Calculations on CsTlZn2Cl8 (No. 148) with r2SCAN+rVV10 yield a mean Bader basin volume (Cs) of 36.8 Å³, a mean Bader basin volume (Tl) of 17.7 Å³, a mean Bader basin volume (Zn) of 12.6 Å³ and a mean Bader basin volume (Cl) of 29.9 Å³.
Calculations on SrRh2Al5 (Immm) with r2SCAN (remark: metallic, and in good metals electrons carry most of the heat) yield a bulk over shear modulus of 1.89, a longitudinal sound speed of 5.20 km/s, a transverse sound speed of 2.90 km/s, a mean sound speed of 3.23 km/s, a Debye temperature of 363 K and a minimum lattice thermal conductivity of 0.87 W/(m K).